Calculated properties

Crystal; System; Theory; Remark; Activation energy for reaction out of the adsorbed state from the Arrhenius equation at 250 °C [eV]; log10 of the rate constant from the adsorbed state in s⁻¹ at 250 °C; log kb (base 10, backward reaction, s⁻¹) at 250 °C; kB T² d ln k_des/dT for the gaseous product at 250 °C [eV]; log10[k_des(product) (s⁻¹)] at 250 °C; log10 of the reaction probability at 250 °C
amorphous HfO2 surface of 6.7 OH/nm² carrying the O-MoO2Br* product of the MoO2Br2 step O-H* + MoO2Br2 → O-MoO2Br* + HBr; reaction MoO2Br* + H2 → MoHO2* + HBr, 1.19 nm² cell, gas at 10 Pa; transition-state theory on HSE06-D3(BJ)//r2SCAN+rVV10; "not checked against measurements; one patch of a glass that a learned potential made"; 1.18; -1.2; 11.2; 0.38; 11.6; -13.8